With r²SCAN, we obtain for NiIr<sub>2</sub>Zn<sub>3</sub> (Cmmm) an interband part of Im ε(ω) at a photon energy of 3 eV of 12 and an interband part of Im ε(ω) at a photon energy of 5 eV of 6.2.